Computed values

According to DFT-r2SCAN, the Al2Co(311) surface (Fm-3m, no. 225) (without spin polarization) has an E_vac − E_F of 4.30 eV.
At the DFT-r2SCAN level, the Ru2TaZr(101) surface (P4/mmm, no. 123) shows an E_vac − E_F of 4.00 eV.
At the DFT-PBEsol level, the AlLa3(112) surface (I4/mmm, no. 139) shows an E_vac − E_F of 3.19 eV.
According to DFT-r2SCAN, the GaCoB(010) surface (Cmcm, no. 63) (without spin polarization) has an E_vac − E_F of 4.88 eV.